When AlCl3 adsorbed on a full inhibitor layer of (dimethylamino)trimethylsilane (bound by SiMe3(NMe2) + H* → SiC3H9* + C2H7N; 0.7 per nm²) on methylated a-SiO2 (SiOCH model) with 2.8 Si-CH3 and 1.4 OH per nm² (1.45 nm² slab cell, gas phase at 10 Pa) is calculated with transition-state theory on ωB97M-V//r2SCAN+rVV10 (remark: not checked against measurements; one patch of a glass that a learned potential made; the slab may have a lower form; with estimated vibrations), the log10(θ) at adsorption-desorption equilibrium for the intact molecule, 250 °C, reactions ignored is -2.1.